Simulation summary

BLYP predicts that Zn2ZrTi2SnO10 (Cm) (remark: doubtful: it includes the strain energy of another functional's geometry) has an energy of mixing from Zn2ZrTi3O10 and Zn2ZrSn3O10 in the Cm structure of 23.44 meV/atom.